Simulation summary

V₂TaIr₉ (P4/mmm)
functional: vdW-DF-cx
D(E) averaged from about 0.4 eV below to about 0.4 eV above EF: 0.593 states/eV per atom

Ni₂Pd₄Cu₃Sn₃ (P3m1)
functional: GGA-PBEsol
D(E) averaged from about 0.4 eV below to about 0.4 eV above EF: 0.484 states/eV per atom

LaCr₄Se₈ (R3̄m), no spin
functional: GGA-PBEsol
D(E) averaged from about 0.4 eV below to about 0.4 eV above EF: 1.538 states/eV per atom
E − E(FM start): 787.9 meV per Cr atom

NiAu₈In₅ (Amm2)
functional: r2SCAN+rVV10
D(E) averaged from about 0.4 eV below to about 0.4 eV above EF: 0.328 states/eV per atom

Ti₂TaMoS₈ (Pmm2)
functional: GFN1-xTB (tight binding)
remark: doubtful: it relaxed to a cell whose proportions differ from the given one's by over 8%
D(E) averaged from about 0.4 eV below to about 0.4 eV above EF: 0.616 states/eV per atom

MnFe₄Pt₃ (Pm), -2% biaxial strain in the (001) plane
functional: HSE
D(E) averaged from about 0.4 eV below to about 0.4 eV above EF: 0.318 states/eV per atom
maximum local spin moment: 3.868 Bohr magnetons

Hf₃Zr₂TiCu₆ (Cmm2), on the lattice of Hf3Zr2TiAg6
functional: r²SCAN
D(E) averaged from about 0.4 eV below to about 0.4 eV above EF: 0.613 states/eV per atom

Y3Cu4Ge4 (Immm), +1.5% uniaxial strain along [001]
functional: r²SCAN
remark: doubtful: the average over energy may be far from the value at the Fermi level itself, and can even change the other way
D(E) averaged from about 0.4 eV below to about 0.4 eV above EF: 0.212 states/eV per atom

TiOsPb (Cmcm)
functional: GGA-PBEsol
D(E) averaged from about 0.4 eV below to about 0.4 eV above EF: 0.678 states/eV per atom

Hf₈NiAu₃ (P4/mmm), on the lattice of Hf8NiCu3
functional: r²SCAN
D(E) averaged from about 0.4 eV below to about 0.4 eV above EF: 0.459 states/eV per atom

Fe5S6 (P-31c)
functional: r²SCAN
D(E) averaged from about 0.4 eV below to about 0.4 eV above EF: 0.742 states/eV per atom

VW4Ge3 (I4/mcm), +1.5% biaxial strain in the (001) plane, other dimensions held
functional: r²SCAN
remark: doubtful: the average over energy may be far from the value at the Fermi level itself, and can even change the other way
D(E) averaged from about 0.4 eV below to about 0.4 eV above EF: 0.506 states/eV per atom